crystal & space group & method & remark & highest Γ-point phonon frequency [cm-1] \\
\hline
InGa2Sb3 & I-4m2 & DFT (PBEsol) & without LO-TO splitting & 208 \\